Simulation summary

Within TASK, tetragonal MgAs2 in I4122, no. 98 is found to have an excess of the minimum direct energy gap over Eg (DFT, TASK functional) of 0.00 eV.
monoclinic NaCa2Lu2AsSe2S2 in C2/m, no. 12 was studied in TASK, where its excess of the minimum direct energy gap over Eg (DFT, TASK functional) equals 0.26 eV.
Within TASK, hexagonal TiSnO3 in P6322, no. 182 is found to have an excess of the minimum direct energy gap over Eg (DFT, TASK functional) of 0.27 eV.
Within TASK, InAlS2 in I4/mcm is found to have an excess of the minimum direct energy gap over Eg (DFT, TASK functional) of 0.29 eV.
Within TASK, monoclinic NaLiGeP2 in P2/m, no. 10 is found to have an excess of the minimum direct energy gap over Eg (DFT, TASK functional) of 0.05 eV.
monoclinic Si14CP12H4 in Cm, no. 8 was studied in TASK, where its excess of the minimum direct energy gap over Eg (DFT, TASK functional) equals 0.20 eV.
Within TASK, 10H-SiC in P3m1 is found to have an excess of the minimum direct energy gap over Eg (DFT, TASK functional) of 1.23 eV.
tetragonal NaBaMgGaSe4 in I-4, no. 82 was studied in TASK, where its excess of the minimum direct energy gap over Eg (DFT, TASK functional) equals 0.30 eV.
Within TASK, rhombohedral Ca6La6ScGa12Hf6SbO48 in R-3, no. 148 is found to have an excess of the minimum direct energy gap over Eg (DFT, TASK functional) of 0.07 eV.
Within TASK, zincblende GaP in F-43m, no. 216 is found to have an excess of the minimum direct energy gap over Eg (DFT, TASK functional) of 0.81 eV.
trigonal Pt2HfS6 in P3m1, no. 156 was studied in TASK, where its excess of the minimum direct energy gap over Eg (DFT, TASK functional) equals 0.57 eV.
BeGeN2 in P-4m2 was studied in TASK, where its excess of the minimum direct energy gap over Eg (DFT, TASK functional) equals 0.00 eV.
Within TASK, hexagonal ZrNH in P-62m, no. 189 is found to have an excess of the minimum direct energy gap over Eg (DFT, TASK functional) of 0.11 eV.
hexagonal ErHSe in P-6m2, no. 187 was studied in TASK (remark: 4f levels left out), where its excess of the minimum direct energy gap over Eg (DFT, TASK functional) equals 0.29 eV.
triclinic BaSr3SnS5 in P1, no. 1 was studied in TASK, where its excess of the minimum direct energy gap over Eg (DFT, TASK functional) equals 0.17 eV.
Within TASK, monoclinic InAsSe3 in C2/m, no. 12 is found to have an excess of the minimum direct energy gap over Eg (DFT, TASK functional) of 0.02 eV.